AlPO4 [R3m] / r2SCAN meta-GGA / shear modulus: 9 GPa / elastic modulus: 27 GPa [lab value: AlPO4 (berlinite, P3121): shear modulus 33 GPa (298 K, isotropic average, constant electric field)]
VYO3 [P63mc] / r2SCAN+U / shear modulus: 67 GPa / elastic modulus: 178 GPa
Y6FeNi [P21/m] / r2SCAN meta-GGA / shear modulus: 19 GPa / elastic modulus: 50 GPa
SnPO3Cl3 [P-1] / r2SCAN meta-GGA / shear modulus: 11 GPa / elastic modulus: 27 GPa
Zn4TiZr [F-43m] / r2SCAN meta-GGA / shear modulus: 73 GPa / elastic modulus: 181 GPa
Ga2V5Ti [P-4m2] / DFT (PBEsol) / shear modulus: 32 GPa / elastic modulus: 90 GPa
SrP [P-62m] / r2SCAN+rVV10 / shear modulus: 30 GPa / elastic modulus: 75 GPa
MnAl2Te4 [P-3m1] / r2SCAN+rVV10 / shear modulus: 16 GPa / elastic modulus: 41 GPa
Ga4Co8Fe3W [P4/mmm] / r2SCAN meta-GGA / shear modulus: 101 GPa / elastic modulus: 261 GPa
V4KS8 [P-6m2] / r2SCAN meta-GGA / shear modulus: 18 GPa / elastic modulus: 46 GPa
VCr2As3 [P63/mcm] / r2SCAN meta-GGA / shear modulus: 59 GPa / elastic modulus: 149 GPa
Pd9Ni2MgTe2 [P4/mmm] / DFT (PBEsol) / shear modulus: 46 GPa / elastic modulus: 126 GPa
HgReCl6 [P-31c] / r2SCAN+rVV10 / shear modulus: 5 GPa / elastic modulus: 14 GPa
MgCu3Si4O12 [P-1] / r2SCAN+U / shear modulus: 53 GPa / elastic modulus: 131 GPa
Au3HSe2O8 [C2/m] / r2SCAN meta-GGA / shear modulus: 14 GPa / elastic modulus: 35 GPa
cubic Li3Sb / r2SCAN meta-GGA / shear modulus: 28 GPa / elastic modulus: 66 GPa
Mn3NiAc4O12 [P4/mnc] / r2SCAN+U / shear modulus: 85 GPa / elastic modulus: 218 GPa
CuCoVO4 [R3] / r2SCAN+U+rVV10 / shear modulus: 15 GPa / elastic modulus: 42 GPa
rutile RuO2 / DFT (PBEsol) / shear modulus: 97.5 GPa / elastic modulus: 262 GPa
GaZnNi3MnBaGeAs [P4/nmm] / r2SCAN meta-GGA / shear modulus: 23 GPa / elastic modulus: 63 GPa
SnNi2O4 [Fd-3m] / r2SCAN+U / shear modulus: 60 GPa / elastic modulus: 162 GPa
Mn2Ti4SiC5 [P63/mmc] / r2SCAN meta-GGA / shear modulus: 139 GPa / elastic modulus: 346 GPa
InZnAg2 [Fm-3m] / r2SCAN+rVV10 / shear modulus: 15 GPa / elastic modulus: 42 GPa
V4MnO5 [C2/m] / r2SCAN+U / shear modulus: 98 GPa / elastic modulus: 249 GPa
Ga8Co11Cr5 [P-42m] / r2SCAN meta-GGA / shear modulus: 91 GPa / elastic modulus: 230 GPa
Sn2BaAs2 [P42mc] / r2SCAN+rVV10 / shear modulus: 20 GPa / elastic modulus: 51 GPa
AlAg2IO6 [Fm-3m] / r2SCAN+rVV10 / shear modulus: 84 GPa / elastic modulus: 219 GPa
MoBr3 [Fddd] / r2SCAN+U+rVV10 / shear modulus: 11 GPa / elastic modulus: 29 GPa
Pt3CaO6 [Cmmm] / r2SCAN meta-GGA / shear modulus: 73 GPa / elastic modulus: 195 GPa
Cu3Na3O4 [P-1] / r2SCAN+U / shear modulus: 36 GPa / elastic modulus: 92 GPa
Fe4MgO5 [C2221] / r2SCAN+U / shear modulus: 33 GPa / elastic modulus: 91 GPa
Fe4Mo3O15 [R3] / r2SCAN+U / shear modulus: 15 GPa / elastic modulus: 41 GPa